DFT results

| compound | symmetry | system | theory | remark | result |
|---|---|---|---|---|---|
| AgPbBr<sub>3</sub> | Pm, no. 6 | (001) plane strained biaxially by +1.2% | DFT (PBEsol) | without LO-TO splitting | top zone-centre optical mode 158 cm⁻¹ |
| CuGa<sub>2</sub>AsSeS | C222<sub>1</sub>, no. 20 | - | HISS | - | average electron effective mass 0.15 m_e |
| ordered Ge<sub>0.2</sub>Si<sub>0.8</sub>C | I-4m2, no. 119 | - | r2SCAN meta-GGA | doubtful | average electron effective mass 0.29 m_e |
| Sr<sub>2</sub>In<sub>3</sub>Sn | Cm, no. 8 | - | r2SCAN+SOC | - | calculated E<sub>gap</sub> 0.0 eV |
| Ca<sub>2</sub>CoPt<sub>3</sub> | C2/m, no. 12 | - | DFT (PBEsol) | - | enthalpy of formation -0.7 eV/atom |
| ordered Ga<sub>0.2</sub>Al<sub>0.8</sub>As<sub>0.8</sub>Sb<sub>0.2</sub> | Imm2, no. 44 | in the InAl<sub>4</sub>As<sub>4</sub>Sb lattice | HSE06 hybrid DFT | - | calculated E<sub>gap</sub> 1.7 eV |
| ordered Rb<sub>0.5</sub>K<sub>0.5</sub>AsF<sub>4</sub> | C2, no. 5 | - | DFT (PBEsol) | - | volume per atom 18 Å3/atom |
| YZr2B6 | P6/mmm | - | r2SCAN meta-GGA | - | ρ 5.718 g/cm³; average nearest-neighbor distance ⟨d<sub>NN</sub>⟩ 2.069 Å; lattice constant a 5.563 Å; c-axis length 3.643 Å; average Zr-site bond length (12 nearest neighbors) 2.590 Å |